First-principles data

tetragonal MnCoAl (space group P4/nmm, tetragonal)
functional: r2SCAN
average volume per atom: 11.4 Å³ per atom

triclinic Li<sub>2</sub>Sn<sub>2</sub>BrCl<sub>5</sub> (space group P1, triclinic)
functional: AM05
ΔE<sub>f</sub>: -1.47 eV atom⁻¹

hexagonal LaAuAs (space group P6<sub>3</sub>/mmc, hexagonal)
functional: HSE06
calculated VBM–CBM gap: 0.00 eV

CoAgTe4 (space group P2/m)
functional: HSE06
remark: without LO-TO splitting
highest Γ-point phonon frequency: 257 cm-1

half-Heusler TiPtGe (space group F-43m, cubic), +0.8% biaxial strain in the (001) plane
functional: AM05
average volume per atom: 17.5 Å³ per atom

tetragonal CuBiOTe (space group P4/nmm, tetragonal)
functional: HSEsol+SOC
average volume per atom: 18.9 Å³ per atom

rhombohedral InAl<sub>3</sub>P<sub>2</sub>As<sub>2</sub> (space group R3m, rhombohedral), -1% biaxial strain in the (0001) plane
functional: HSE06
average volume per atom: 22.6 Å³ per atom

orthorhombic Cs<sub>2</sub>CaICl<sub>3</sub> (space group Immm, orthorhombic)
functional: r2SCAN
calculated VBM–CBM gap: 4.99 eV

AlB4N4P (space group R3m), +2.4% shear strain between [11-20] and [1-100]
functional: PET-OMat-S (machine-learned potential)
E(ε) − E(0): 1.984 meV/atom
τ: 3.202 GPa

tetragonal MgPd<sub>2</sub>Ga (space group P4/mmm, tetragonal)
functional: HSE06
softest optical mode frequency at q = 0 (negative if unstable): 107.0 cm-1

LaAlPb (space group I41md), on the lattice of LaAlGe
functional: HSEsol
calculated VBM–CBM gap: 0.00 eV

monoclinic Lu<sub>2</sub>Ga<sub>2</sub>P<sub>2</sub>SbAs (space group P2, monoclinic), on the lattice of In2Ga2P2SbAs
functional: PET-OMAD-S (machine-learned potential)
softest optical mode frequency at q = 0 (negative if unstable): -35.03 cm-1

hexagonal YPd<sub>2</sub>Al (space group P6<sub>3</sub>/mmc, hexagonal)
functional: HSE12
D(E) averaged from about 0.2 eV below to about 0.2 eV above E<sub>F</sub>: 0.432 states/eV per atom

ScInBiO2 (space group I4mm), -2.4% biaxial strain in the (001) plane
functional: rMS-RPBEl
calculated VBM–CBM gap: 0.00 eV

tetragonal ScGaAlN<sub>3</sub> (space group I4mm, tetragonal), at 4 GPa
functional: r2SCAN
a: 3.038 Å
c-axis lattice parameter: 12.58 Å
volumetric mass density: 5.253 g/cc
⟨d<sub>NN</sub>⟩: 2.021 Å
distance from scandium to the closest atom in its first coordination shell: 2.149 Å
first-shell Sc bond distance (max.): 2.193 Å

orthorhombic ScVO<sub>2</sub>Cl<sub>2</sub> (space group Pmm2, orthorhombic)
functional: rVV10
average volume per atom: 17.5 Å³ per atom